## orthorhombic UIrSi (uranium iridium silicide) (space group Pnma, no. 62)
r2SCAN results
shear modulus: 60 GPa
Young's modulus: 160 GPa

## Sr2PO3N (space group Pnma)
r2SCAN+rVV10 results
shear modulus: 44 GPa
Young's modulus: 115 GPa